Simulation summary

180° DW on (10-10) in wurtzite-type Ga0.750La0.250N, zigzag IDB* wall, 1 random configuration, cell size 216 sites by HSE06 on r²SCAN+rVV10 geometries (remark: not checked against measurements; the walls aren't all flat) → σ_DW 91 mJ/m², mean areal energy barrier for flat-wall motion over one step 396 mJ/m²
GaAs (space group F-43m) doped with 6.9×10²⁰ cm⁻³ C occupying 3.12% of the As sublattice, periodic charge-neutral doping, pristine r2SCAN lattice constants, SOC not included by LAK on r²SCAN geometries (remark: not checked against measurements) → ΔE of the lowest split CBM level (doped minus undoped) -0.171 eV, spectral weight of the lowest sublevel of the split CBM 77 %, E(2nd-lowest split CBM level, doped) − E_CBM(undoped) 0.243 eV, spectral weight of the second-lowest sublevel of the split CBM 19 %
monoclinic ZrO2 (P21/c, monoclinic), hydrogen interstitial complexed with zirconium-site lanthanum (H_i–La_Zr), charge -2, C1 symmetry, local vibrational mode: the highest of 3 by r2SCAN → fraction of the mode's kinetic energy localized on the defect's H atom 0.97
InMo6S8 Chevrel phase, geometry optimized at the r²SCAN level by r2SCAN → Fermi velocity averaged over the Fermi surface 2.24 ×10⁵ m/s